GGA-PBEsol predicts that the (10-11) surface plane of germanium triphosphide (GeP3) (R-3m) (t_film = 10.3 Å) has a DOS near EF (about ±0.2 eV) of 0.270 states/eV per atom.
GGA-PBE gives the (001) surface of Ir2Al9 (P21/c) (8.7 Å film) a DOS near EF (about ±0.2 eV) of 0.329 states/eV per atom.
LDA gives the (0001) surface plane of Ge1 Sn1 (P-6m2) (21.6 Å thick hydrogen-passivated film) a DOS near EF (about ±0.2 eV) of 0.018 states/eV per atom and an excess energy per unit surface area vs. the bulk and free H2 molecules of 0.293 J/m2.
GGA-PBE gives C49 titanium disilicide (Cmcm) a DOS near EF (about ±0.2 eV) of 0.270 states/eV per atom.
GGA-PBEsol predicts that a (001)-oriented film of indium (In) (around 11 angstroms thick, outermost indium swapped out for tin) has a DOS near EF (about ±0.2 eV) of 0.494 states/eV per atom.
WC gives the (010) surface plane of Mo3 Si8 W1 (Immm) (t_film = 7.9 Å) a DOS near EF (about ±0.2 eV) of 0.476 states/eV per atom.
revPBE gives the (010) surface of Ti2SiGe (C2/m) (7.3 Å film) a DOS near EF (about ±0.2 eV) of 0.730 states/eV per atom.
r²SCAN gives C1 Ge1 Si1 (C2/m) a DOS near EF (about ±0.2 eV) of 0.051 states/eV per atom.
LDA (VWN) predicts that the (100) surface plane of δ-Ni3Sb (t_film = 8.6 Å) has a DOS near EF (about ±0.2 eV) of 0.985 states/eV per atom.
GGA-PBE gives the (100) surface plane of Ge1 Nb2 Se1 (Imm2) (t_film = 3.4 Å) a DOS near EF (about ±0.2 eV) of 1.025 states/eV per atom.
GGA-PBE predicts that the (001) surface plane of Mo1 Si6 W2 (C2/m) (t_film = 4.5 Å) has a DOS near EF (about ±0.2 eV) of 0.552 states/eV per atom.
GGA-PBEsol predicts that the (111) surface plane of cobalt (Co) (Fd-3m) (t_film = 5.6 Å) has a DOS near EF (about ±0.2 eV) of 1.315 states/eV per atom, a spin polarization ratio near the Fermi energy of -66.20 % and a maximum site-projected spin moment of 1.868 Bohr magnetons.
LDA gives As1 Ga2 Sb1 (P4mm) (remark: doubtful) a DOS near EF (about ±0.2 eV) of 0.248 states/eV per atom and an average electron speed at the Fermi level of 5.261 10⁵ m/s.
GGA-PBE gives the (010) surface plane of Ni1 Pt1 V1 (Imm2) (t_film = 5.5 Å) a DOS near EF (about ±0.2 eV) of 1.722 states/eV per atom.
GGA-PBEsol gives a (110) film of NaBi (about 14 Å thick ({100} on the underlying cubic axes)) a DOS near EF (about ±0.2 eV) of 0.452 states/eV per atom.
LDA gives the (101) surface plane of ditantalum silicide (Ta2Si) (I4/mcm) (t_film = 9.8 Å) a DOS near EF (about ±0.2 eV) of 0.844 states/eV per atom.
GGA-PBEsol predicts that the (110) surface of Mo6C5 (C2/m) (4.4 Å film) has a DOS near EF (about ±0.2 eV) of 0.812 states/eV per atom.
r²SCAN predicts that the (0001) surface of Cu3Sn (P63/mmc) (8.5 Å film) has a DOS near EF (about ±0.2 eV) of 0.269 states/eV per atom.
GGA-PBE predicts that the (100) surface plane of D022-TiGa3 (I4/mmm) (t_film = 3.7 Å) has a DOS near EF (about ±0.2 eV) of 0.846 states/eV per atom.
GGA-PBEsol gives the (001) surface plane of cubic zirconium carbide (t_film = 14.0 Å) a DOS near EF (about ±0.2 eV) of 0.133 states/eV per atom.
WC predicts that fcc aluminum has a DOS near EF (about ±0.2 eV) of 0.393 states/eV per atom and an average electron speed at the Fermi level of 14.96 10⁵ m/s.
GGA-PBEsol predicts that the (110) surface plane of Au4 V1 (I4/m) (t_film = 9.1 Å) has a DOS near EF (about ±0.2 eV) of 0.893 states/eV per atom, a spin polarization ratio near the Fermi energy of 53.90 % and a maximum site-projected spin moment of 1.934 Bohr magnetons.
LDA predicts that the (001) surface plane of rock-salt scandium bismuthide (Fm-3m) (t_film = 11.9 Å) has a DOS near EF (about ±0.2 eV) of 0.209 states/eV per atom.
LDA predicts that CuIn2 (C2/m) has a DOS near EF (about ±0.2 eV) of 0.355 states/eV per atom and an average electron speed at the Fermi level of 10.80 10⁵ m/s.